Relaxed structures from a DFT study of Al on Cd's site at the perfect screw dislocation in CdTe (F-43m)

They can include metastable forms and reference structures, such as a clean host or a free molecule. Learned potentials proposed many of the starting structures, and made any amorphous part.

The defect in the dipole's cell (AlCd287Te288), relaxed in r2SCAN:
576
Lattice="24.4714 -22.6404 2.3182 23.7863 22.6404 -2.3204 0 0 18.5481" pbc="T T T"
Cd 33.027 11.85 -0.914
Cd 30.337 8.065 -0.786
Cd 16.933 11.735 -0.84
Te 16.928 14.573 -0.789
Te 27.669 7.104 -0.65
Te 22.299 10.826 -0.664
Te 30.35 10.901 -0.727
Cd 22.293 7.985 -0.646
Cd 24.971 11.785 -0.626
Cd 19.585 15.543 -0.557
Te 24.964 14.622 -0.487
Cd 27.634 15.589 -0.533
Te 19.521 18.382 -0.268
Te 27.578 18.419 -0.251
Cd 22.199 19.317 -0.189
Te 2.28 -0.475 0.222
Te 42.433 -0.516 0.285
Cd 45.168 0.432 0.274
Cd 4.94 0.508 0.276
Cd 30.588 -3.25 0.351
Cd 14.461 -3.309 0.484
Te 10.302 -0.444 0.506
Te 4.898 3.334 0.542
Te 36.035 -4.121 0.62
Cd 7.566 4.288 0.748
Cd 39.784 4.127 0.775
Te 7.562 7.122 0.804
Cd 36.042 -6.968 0.922
Te 39.743 6.974 0.936
Te 37.03 3.412 1.072
Cd 10.248 8.026 1.083
Cd 12.91 11.817 1.138
Cd 34.362 8.044 1.233
Te 12.943 3.246 1.293
Te 15.603 7.027 1.347
Cd 11.921 -6.97 1.395
Cd 12.924 0.409 1.405
Te 34.365 10.881 1.381
Cd 15.625 4.184 1.539
Te 31.686 7.129 1.524
Te 18.282 10.799 1.486
Te 9.246 -7.952 1.599
Cd 36.673 0.752 1.641
Cd 31.67 4.299 1.603
Cd 18.281 7.96 1.552
Cd 20.949 11.763 1.648
Cd 28.995 11.828 1.605
Te 11.936 -4.135 1.718
Te 20.987 3.254 1.744
Te 23.648 7.063 1.678
Cd 26.317 8.027 1.671
Te 26.324 10.864 1.687
Cd 38.565 -3.318 1.772
Te 29.015 3.332 1.785
Cd 23.652 4.226 1.814
Te 20.936 14.603 1.756
Te 28.992 14.664 1.768
Cd 23.609 15.552 1.838
Te 18.356 -0.563 1.866
Te 34.22 -0.501 1.905
Cd 6.457 -3.238 1.966
Cd 21.015 0.421 1.999
Cd 29.056 0.505 2.048
Te 26.4 -0.475 2.102
Te 23.546 18.384 2.114
Cd 26.214 19.356 2.087
Te 23.891 -4.265 2.503
Cd 18.53 -3.348 2.53
Cd 26.552 -3.288 2.54
Cd 0.902 0.464 2.547
Te 46.484 -0.512 2.582
Te 6.282 -0.448 2.577
Te 31.933 -4.201 2.723
Cd 24.013 -18.413 2.819
Cd 23.95 -7.092 2.786
Te 15.877 -4.301 2.809
Cd 41.044 0.389 2.77
Cd 8.932 0.528 2.83
Te 21.334 -19.389 2.887
Te 26.661 -11.781 2.947
Te 21.285 -8.064 2.854
Te 29.322 -7.986 2.868
Cd 34.599 -3.256 2.867
Te 23.988 -15.583 2.954
Cd 26.662 -14.616 2.967
Cd 21.295 -10.897 2.973
Cd 29.335 -10.823 3.032
Cd 31.997 -7.043 3.016
Cd 18.625 -14.687 3.072
Te 18.622 -11.855 3.136
Cd 15.924 -7.121 3.101
Te 41.104 3.212 3.071
Te 8.919 3.353 3.077
Te 38.437 -0.693 3.163
Te 34.708 -11.772 3.254
Te 37.375 -7.978 3.282
Cd 38.415 7.986 3.289
Te 11.588 7.058 3.426
Cd 13.257 -10.822 3.494
Cd 35.666 4.33 3.465
Te 14.25 10.839 3.483
Cd 11.594 4.214 3.577
Te 35.707 7.14 3.556
Cd 14.264 7.997 3.641
Te 13.257 -7.984 3.67
Cd 33.029 11.848 3.725
Cd 40.041 -7.117 3.833
Cd 16.93 11.739 3.789
Te 16.929 14.578 3.835
Cd 7.884 -7.025 3.944
Te 14.313 -0.657 3.851
Te 16.958 3.21 3.885
Te 33.026 3.364 3.913
Te 19.626 7.018 3.883
Cd 30.338 8.069 3.856
Te 30.35 10.904 3.911
Cd 19.627 4.177 4.044
Te 27.671 7.102 3.987
Cd 22.293 7.989 3.989
Te 22.298 10.83 3.968
Cd 24.97 11.788 4.009
Te 39.991 -4.285 4.094
Cd 16.958 0.361 4.139
Te 25.006 3.297 4.144
Cd 27.669 4.267 4.104
Te 24.962 14.626 4.145
Cd 19.595 15.523 4.085
Cd 27.633 15.591 4.102
Te 7.821 -4.187 4.248
Cd 10.469 -3.183 4.164
Cd 32.955 0.545 4.236
Te 22.387 -0.511 4.347
Cd 42.648 -3.349 4.406
Te 30.338 -0.46 4.421
Cd 25.047 0.467 4.402
Te 19.536 18.353 4.387
Te 27.575 18.423 4.38
Cd 22.199 19.321 4.452
Cd 22.541 -3.321 4.805
Te 2.262 -0.471 4.844
Te 19.883 -4.299 4.863
Te 27.901 -4.229 4.889
Cd 45.137 0.423 4.944
Cd 4.926 0.506 4.907
Cd 30.562 -3.254 5.003
Te 42.467 -0.553 5.028
Te 25.35 -19.348 5.128
Te 25.298 -8.023 5.117
Cd 14.462 -3.309 5.12
Te 10.301 -0.445 5.144
Cd 19.994 -18.448 5.232
Cd 28.02 -18.376 5.18
Cd 19.941 -7.122 5.17
Cd 27.966 -7.059 5.17
Te 4.895 3.332 5.177
Te 28.011 -15.541 5.288
Cd 22.644 -14.655 5.281
Te 22.641 -11.821 5.292
Cd 25.312 -10.856 5.261
Te 36.056 -4.152 5.278
Te 19.968 -15.618 5.381
Cd 30.685 -14.585 5.429
Te 30.688 -11.747 5.365
Te 17.275 -8.07 5.411
Te 33.365 -7.967 5.36
Cd 39.745 4.194 5.424
Cd 7.563 4.285 5.384
Te 7.561 7.12 5.441
Cd 17.28 -10.901 5.465
Cd 33.37 -10.811 5.55
Cd 36.039 -6.998 5.567
Cd 37.026 0.426 5.648
Te 39.734 7.027 5.6
Te 37.062 3.26 5.678
Cd 10.246 8.022 5.72
Te 14.604 -11.814 5.776
Cd 12.911 11.807 5.778
Te 12.943 3.246 5.93
Cd 34.356 8.07 5.912
Cd 11.922 -6.97 6.032
Cd 12.923 0.408 6.043
Te 15.602 7.027 5.984
Te 34.366 10.901 6.03
Te 18.281 10.799 6.116
Te 9.248 -7.953 6.235
Cd 15.625 4.184 6.175
Cd 31.672 4.305 6.243
Te 31.684 7.136 6.168
Cd 18.28 7.96 6.186
Cd 28.996 11.829 6.244
Te 23.648 7.063 6.313
Cd 26.318 8.028 6.308
Te 26.324 10.866 6.321
Cd 20.951 11.755 6.287
Te 11.938 -4.135 6.354
Cd 38.6 -3.313 6.437
Te 20.988 3.255 6.382
Te 29.015 3.337 6.431
Te 20.943 14.594 6.401
Te 28.993 14.666 6.402
Te 18.36 -0.561 6.504
Te 34.411 -0.441 6.495
Cd 23.654 4.226 6.453
Cd 23.613 15.552 6.475
Cd 6.455 -3.236 6.601
Cd 21.02 0.422 6.639
Cd 29.027 0.513 6.732
Cd 26.221 19.359 6.724
Te 26.382 -0.475 6.756
Te 23.556 18.384 6.75
Te 23.889 -4.263 7.145
Cd 18.532 -3.346 7.167
Cd 26.55 -3.288 7.187
Te 46.508 -0.509 7.231
Te 6.275 -0.446 7.209
Cd 0.918 0.468 7.188
Cd 23.951 -7.089 7.426
Te 15.878 -4.3 7.446
Te 31.935 -4.197 7.355
Cd 41.093 0.355 7.436
Te 21.337 -19.387 7.526
Cd 24.008 -18.412 7.46
Te 21.286 -8.057 7.494
Te 29.328 -7.981 7.506
Cd 34.575 -3.188 7.457
Cd 8.927 0.528 7.464
Te 23.994 -15.58 7.592
Cd 26.666 -14.613 7.606
Te 26.665 -11.778 7.585
Cd 21.297 -10.889 7.614
Cd 18.627 -14.673 7.717
Cd 29.338 -10.818 7.671
Cd 15.926 -7.119 7.738
Cd 32.006 -7.038 7.654
Te 41.093 3.202 7.695
Te 8.918 3.353 7.714
Te 18.624 -11.841 7.776
Te 38.458 -0.678 7.768
Te 34.708 -11.776 7.891
Te 37.382 -7.991 7.923
Cd 38.393 8.006 7.947
Cd 35.708 4.231 8.039
Cd 13.265 -10.822 8.126
Te 11.587 7.058 8.063
Te 14.253 10.839 8.125
Cd 11.593 4.214 8.214
Te 35.717 7.069 8.178
Te 13.259 -7.983 8.306
Cd 14.264 7.996 8.279
Cd 16.937 11.727 8.427
Cd 33.028 11.857 8.375
Cd 40.053 -7.139 8.469
Te 14.312 -0.658 8.487
Te 16.957 3.21 8.521
Te 33.043 3.357 8.538
Te 19.624 7.019 8.519
Cd 30.338 8.069 8.501
Te 16.942 14.565 8.472
Cd 7.885 -7.025 8.58
Te 27.669 7.107 8.628
Cd 22.293 7.984 8.625
Te 22.3 10.824 8.606
Te 30.35 10.906 8.551
Cd 24.971 11.786 8.644
Te 40.02 -4.311 8.736
Cd 19.625 4.179 8.68
Cd 27.67 4.273 8.747
Cd 19.601 15.527 8.725
Cd 27.636 15.591 8.739
Cd 10.471 -3.183 8.8
Cd 16.956 0.361 8.774
Cd 33.051 0.535 8.82
Te 25.007 3.301 8.786
Te 24.966 14.623 8.781
Te 7.821 -4.186 8.881
Cd 42.666 -3.346 9.047
Te 22.387 -0.508 8.992
Te 30.409 -0.45 9.045
Te 19.555 18.362 9.034
Te 27.581 18.422 9.016
Cd 25.046 0.471 9.061
Cd 22.22 19.319 9.09
Cd 22.539 -3.318 9.445
Te 19.883 -4.296 9.502
Te 27.918 -4.22 9.529
Te 2.27 -0.47 9.489
Cd 4.932 0.509 9.546
Cd 30.582 -3.243 9.644
Cd 45.151 0.426 9.582
Te 42.489 -0.559 9.731
Te 25.358 -19.343 9.764
Cd 28.025 -18.371 9.817
Te 25.305 -8.017 9.755
Cd 19.941 -7.119 9.809
Cd 27.974 -7.051 9.807
Cd 14.462 -3.31 9.758
Te 10.302 -0.445 9.777
Te 4.9 3.336 9.813
Cd 19.974 -18.453 9.857
Te 28.017 -15.537 9.926
Cd 22.645 -14.653 9.916
Te 22.646 -11.818 9.93
Cd 25.317 -10.851 9.898
Te 36.053 -4.142 9.879
Te 19.972 -15.619 10.018
Te 30.693 -11.743 10.003
Te 33.373 -7.962 9.997
Cd 39.753 4.188 10.033
Cd 7.567 4.29 10.021
Cd 30.69 -14.58 10.066
Cd 17.279 -10.897 10.106
Te 17.275 -8.065 10.05
Te 7.564 7.125 10.079
Cd 33.374 -10.805 10.186
Cd 36.045 -6.982 10.196
Cd 37.041 0.42 10.184
Te 39.738 7.023 10.238
Te 37.075 3.252 10.31
Te 14.598 -11.799 10.423
Cd 10.249 8.028 10.357
Cd 12.913 11.82 10.414
Cd 34.374 8.037 10.523
Te 12.942 3.246 10.567
Te 15.602 7.026 10.622
Cd 11.925 -6.973 10.67
Cd 12.923 0.409 10.678
Te 34.37 10.875 10.662
Cd 15.624 4.183 10.813
Te 31.694 7.125 10.802
Cd 18.28 7.958 10.825
Te 18.281 10.797 10.76
Te 9.247 -7.946 10.877
Cd 31.688 4.291 10.87
Cd 26.313 8.031 10.946
Cd 20.953 11.746 10.923
Cd 28.993 11.831 10.881
Te 11.937 -4.137 10.991
Cd 38.592 -3.31 11.032
Te 20.984 3.257 11.019
Te 23.644 7.066 10.952
Te 26.322 10.868 10.96
Te 20.949 14.585 11.035
Te 28.992 14.668 11.042
Te 18.353 -0.562 11.142
Te 34.446 -0.447 11.125
Te 29.027 3.333 11.064
Cd 23.649 4.23 11.089
Cd 23.619 15.544 11.112
Cd 6.46 -3.236 11.237
Cd 21.011 0.424 11.277
Te 26.425 -0.465 11.392
Cd 29.089 0.507 11.361
Te 23.568 18.376 11.388
Cd 26.233 19.356 11.362
Te 23.896 -4.257 11.781
Cd 18.529 -3.348 11.806
Cd 26.556 -3.28 11.821
Te 6.285 -0.446 11.844
Cd 0.921 0.47 11.831
Te 46.509 -0.509 11.881
Te 31.966 -4.186 11.992
Te 21.342 -19.384 12.15
Cd 24.011 -18.408 12.091
Te 21.29 -8.054 12.131
Te 29.338 -7.974 12.142
Cd 23.955 -7.085 12.063
Te 15.876 -4.301 12.085
Cd 34.622 -3.192 12.1
Cd 41.073 0.372 12.084
Cd 8.935 0.53 12.1
Te 23.999 -15.576 12.227
Cd 26.671 -14.608 12.242
Te 26.671 -11.773 12.222
Cd 21.299 -10.886 12.25
Cd 18.626 -14.671 12.347
Cd 29.343 -10.811 12.307
Cd 32.015 -7.026 12.29
Te 38.458 -0.674 12.341
Te 41.105 3.21 12.321
Te 18.626 -11.839 12.414
Cd 15.924 -7.122 12.378
Te 8.92 3.354 12.351
Te 34.712 -11.769 12.528
Te 37.386 -7.976 12.558
Cd 38.406 7.978 12.595
Cd 35.713 4.227 12.658
Te 11.588 7.06 12.7
Cd 13.261 -10.826 12.777
Te 35.722 7.063 12.814
Te 14.25 10.842 12.761
Te 13.257 -7.986 12.948
Cd 11.594 4.216 12.851
Cd 14.264 7.999 12.916
Cd 33.029 11.847 13
Cd 40.064 -7.15 13.101
Te 14.31 -0.658 13.124
Cd 30.338 8.068 13.125
Cd 16.933 11.732 13.067
Te 16.932 14.571 13.12
Cd 7.883 -7.022 13.221
Te 16.956 3.21 13.159
Te 33.054 3.345 13.174
Te 19.623 7.02 13.159
Te 22.298 10.826 13.248
Te 30.349 10.904 13.184
Te 40.047 -4.313 13.324
Cd 19.624 4.179 13.318
Te 27.669 7.107 13.261
Cd 22.291 7.986 13.266
Cd 24.97 11.785 13.285
Cd 10.471 -3.182 13.437
Cd 16.953 0.361 13.413
Te 25.005 3.3 13.418
Cd 27.667 4.272 13.371
Te 24.965 14.622 13.424
Cd 19.6 15.505 13.354
Cd 27.635 15.59 13.379
Te 7.821 -4.184 13.522
Cd 33.128 0.52 13.476
Te 22.388 -0.509 13.622
Cd 42.674 -3.371 13.702
Te 30.463 -0.439 13.69
Cd 25.046 0.47 13.677
Te 19.563 18.343 13.664
Te 27.581 18.421 13.66
Cd 22.232 19.307 13.724
Te 19.883 -4.299 14.139
Cd 22.54 -3.319 14.081
Te 2.285 -0.472 14.12
Te 27.926 -4.215 14.162
Cd 4.945 0.511 14.18
Cd 45.204 0.455 14.239
Cd 30.589 -3.238 14.268
Te 25.362 -19.341 14.397
Te 25.309 -8.014 14.391
Cd 19.94 -7.123 14.446
Cd 27.979 -7.047 14.442
Cd 14.46 -3.309 14.396
Te 42.483 -0.494 14.447
Te 10.301 -0.444 14.416
Cd 19.987 -18.446 14.474
Cd 28.031 -18.367 14.453
Cd 22.649 -14.65 14.549
Cd 25.319 -10.848 14.533
Te 36.128 -4.104 14.523
Te 4.9 3.337 14.451
Te 19.975 -15.616 14.65
Te 28.019 -15.533 14.564
Te 22.648 -11.816 14.566
Te 30.699 -11.735 14.64
Te 33.391 -7.946 14.631
Cd 30.693 -14.573 14.703
Cd 17.277 -10.904 14.745
Te 17.274 -8.072 14.689
Cd 39.752 4.145 14.657
Cd 7.567 4.29 14.659
Te 7.563 7.124 14.715
Cd 33.381 -10.791 14.822
Cd 36.061 -6.945 14.831
Cd 37.164 0.415 14.796
Te 37.072 3.248 14.946
Te 39.75 6.978 14.889
Cd 10.248 8.027 14.994
Te 14.602 -11.821 15.066
Cd 34.367 8.042 15.148
Cd 12.908 11.817 15.051
Te 12.943 3.247 15.204
Cd 11.921 -6.97 15.308
Cd 12.922 0.409 15.316
Te 15.602 7.028 15.259
Te 34.367 10.878 15.295
Te 31.688 7.129 15.432
Te 18.279 10.8 15.398
Te 9.247 -7.954 15.511
Cd 15.624 4.185 15.451
Cd 31.673 4.298 15.48
Cd 18.279 7.961 15.464
Cd 28.995 11.828 15.517
Te 11.936 -4.136 15.629
Cd 38.734 -3.257 15.625
Te 23.646 7.064 15.59
Cd 26.316 8.028 15.581
Te 26.323 10.865 15.597
Cd 20.949 11.753 15.565
Te 20.986 3.255 15.655
Te 29.017 3.334 15.692
Cd 23.651 4.227 15.725
Te 20.94 14.593 15.68
Te 28.992 14.664 15.679
Te 18.355 -0.563 15.777
Te 34.555 -0.416 15.795
Cd 23.613 15.543 15.752
Cd 6.46 -3.234 15.878
Cd 21.014 0.422 15.91
Te 26.405 -0.473 16.015
Cd 29.058 0.506 15.962
Te 23.559 18.374 16.034
Cd 26.224 19.354 16.002
Te 23.896 -4.262 16.417
Cd 18.529 -3.348 16.441
Cd 26.557 -3.286 16.455
Te 46.547 -0.521 16.509
Te 6.282 -0.445 16.486
Cd 0.955 0.472 16.464
Te 31.97 -4.182 16.62
Cd 24.034 -18.399 16.727
Cd 23.952 -7.09 16.698
Te 15.876 -4.302 16.721
Cd 34.616 -3.179 16.693
Al 41.172 0.332 16.656
Cd 8.933 0.53 16.74
Te 21.355 -19.367 16.774
Te 21.287 -8.062 16.767
Te 29.341 -7.971 16.778
Te 23.997 -15.571 16.865
Cd 26.672 -14.605 16.88
Te 26.67 -11.77 16.858
Cd 21.296 -10.895 16.887
Cd 29.344 -10.809 16.943
Cd 32.019 -7.026 16.921
Te 38.753 -0.634 16.863
Te 41.111 3.018 16.929
Cd 18.63 -14.685 16.983
Cd 15.923 -7.122 17.013
Te 8.919 3.354 16.988
Te 18.624 -11.853 17.052
Te 34.707 -11.77 17.165
Te 37.373 -7.979 17.195
Cd 38.391 7.99 17.21
Cd 35.665 4.23 17.256
Te 11.588 7.059 17.337
Cd 13.258 -10.824 17.405
Te 35.71 7.066 17.441
Te 14.251 10.842 17.396
Cd 11.594 4.216 17.489
Te 13.256 -7.985 17.583
Cd 14.264 7.999 17.553
Cd 40.044 -7.147 17.751
Te 14.311 -0.658 17.761
Te 16.957 3.21 17.796
Te 33.02 3.366 17.806
Te 19.624 7.019 17.795
Cd 7.883 -7.025 17.855
Te 39.986 -4.322 18.011
Cd 16.956 0.361 18.049
Cd 33.044 0.551 18.022
Cd 19.625 4.178 17.955
Cd 27.669 4.27 18.007
Cd 10.47 -3.182 18.075
Te 25.006 3.299 18.054
Te 7.821 -4.187 18.159
Cd 42.626 -3.378 18.284
Te 22.386 -0.511 18.257
Te 30.411 -0.453 18.296
Cd 25.044 0.468 18.311
Cd 22.539 -3.321 18.715
Te 19.882 -4.3 18.774
Te 27.922 -4.223 18.797
Te 25.361 -19.342 19.039
Te 25.302 -8.026 19.027
Cd 20 -18.502 19.117
Cd 28.03 -18.369 19.092
Cd 19.939 -7.124 19.081
Cd 27.971 -7.056 19.077
Te 28.017 -15.535 19.2
Cd 22.626 -14.678 19.189
Te 22.636 -11.839 19.202
Cd 25.307 -10.862 19.17
Te 19.951 -15.667 19.288
Cd 30.691 -14.578 19.34
Te 30.693 -11.741 19.276
Te 17.273 -8.074 19.323
Te 33.372 -7.956 19.272
Cd 17.276 -10.905 19.378
Cd 33.374 -10.801 19.461
Te 14.597 -11.815 19.695
